Simulation summary

When YTiC<sub>2</sub> in P6<sub>3</sub>/mmc is calculated with r2SCAN, the field gradient Vzz (C) is 2.10 ×10²¹ V/m² and the field gradient's asymmetry (C) is 0.00.

When C<sub>32</sub>H<sub>20</sub>Cl<sub>4</sub>Cu<sub>2</sub>N<sub>2</sub>O<sub>8</sub> in C2/m is calculated with r2SCAN+rVV10, the hole mass (along b) is 1.1 m_e.